According to r2SCAN meta-GGA, Cd2HgF6 [P-3m1, No. 164] (-3% biaxial strain in the (0001) plane) has an orientationally averaged effective hole mass (harmonic average) of 2.742 m_e, an elastic strain energy of 8.720 meV per atom and an average of the two in-plane principal stresses (tension taken as positive) of -3.306 GPa.

At the GLLB-SC level, Ge2STe [Cm] shows an orientationally averaged effective hole mass (harmonic average) of 0.357 m_e.

At the WC level, wurtzite BP shows an orientationally averaged effective hole mass (harmonic average) of 0.363 m_e.

At the GGA-PBE level, AlN [P63/mmc, No. 194] shows an orientationally averaged effective hole mass (harmonic average) of 0.660 m_e.

According to DFT-LDA, high quartz (SiO2) (+1.5% uniaxial strain along [1-100]) (remark: doubtful) has an orientationally averaged effective hole mass (harmonic average) of 2.444 m_e.

According to GGA-PBE, Cs2MoLiF6 [Fm-3m, No. 225] (remark: doubtful) has an orientationally averaged effective hole mass (harmonic average) of 7.880 m_e.

According to DFT-LDA, Sr2SCl2 [Ibam, No. 72] (remark: doubtful: it relaxed to a cell whose proportions differ from the given one's by over 8%) has an orientationally averaged effective hole mass (harmonic average) of 1.221 m_e.

According to GGA-PBE, GeSi2O6 [C222, No. 21] (+3% biaxial strain in the (001) plane, other dimensions held) (remark: doubtful) has an orientationally averaged effective hole mass (harmonic average) of 2.781 m_e.